compound; symmetry; case; method; remark; isotropic ⁸⁹Y hyperfine coupling a [MHz]; axial ⁸⁹Y hyperfine coupling b (A∥ = a + 2b) [MHz]
cubic Y2O3; Ia-3; Fe on Y's site, charge +1, spin 2, on the Y site with 6 O at a mean 2.28 Å, about Ci symmetry, nucleus: Y with 6 O at 2.22 to 2.39 Å, 3.43 Å from the atom with the most spin, mean of 2 alike; DD-PBE0 on HSE06 geometries; "hardly checked against measurements for such a metal; the isotropic part lacks core polarization"; -1.67; -0.26